Calculated properties

[r²SCAN] Ba2Ag3Ga4Sn (space group P-4m2): density of states at the Fermi level with spin-orbit coupling = 0.47 per eV per atom
[r²SCAN] HfVSi (space group No. 139): density of states at the Fermi level with spin-orbit coupling = 0.41 per eV per atom, cohesive energy with SOC = 5.87 eV atom⁻¹
[r²SCAN] Tl₂CdIn₃F₁₂ (space group No. 166): density of states at the Fermi level with spin-orbit coupling = 0.27 per eV per atom
[r2SCAN+rVV10] La3AsTe2 (space group P-3m1): density of states at the Fermi level with spin-orbit coupling = 0.50 per eV per atom
[r²SCAN] Pd₂AgBi₂ (space group No. 71): density of states at the Fermi level with spin-orbit coupling = 0.40 per eV per atom
[r²SCAN] La₄IrGa₃ (space group No. 25): density of states at the Fermi level with spin-orbit coupling = 0.94 per eV per atom
[r²SCAN] Mg₃Ir (space group No. 62): density of states at the Fermi level with spin-orbit coupling = 0.33 per eV per atom, cohesive energy with SOC = 3.19 eV atom⁻¹
[r²SCAN] Ba₂Pt₂Zn (space group No. 43): density of states at the Fermi level with spin-orbit coupling = 0.36 per eV per atom
[r2SCAN+rVV10] Sr₂ThHfP₄ (space group No. 10): density of states at the Fermi level with spin-orbit coupling = 0.009 per eV per atom
[r²SCAN] Mn₂Pd₃Sn (space group No. 12): density of states at the Fermi level with spin-orbit coupling = 0.31 per eV per atom
[r2SCAN+rVV10] Cs₂Rb₂KSb₂As₂ (space group No. 12): density of states at the Fermi level with spin-orbit coupling = 0.27 per eV per atom
[r²SCAN] IrPtSb4 (space group P21/c): density of states at the Fermi level with spin-orbit coupling = 0.57 per eV per atom
[r²SCAN] MgNbNi2Sn2 (space group R3m): density of states at the Fermi level with spin-orbit coupling = 0.45 per eV per atom
[r²SCAN] Ac₂Au₄ZnSi₃ (space group No. 115): density of states at the Fermi level with spin-orbit coupling = 0.37 per eV per atom
[r²SCAN] Y₅Pd₄Au (space group No. 123): density of states at the Fermi level with spin-orbit coupling = 0.59 per eV per atom
[r²SCAN] Ba₂PdAmO₆ (space group No. 225): density of states at the Fermi level with spin-orbit coupling = 0.27 per eV per atom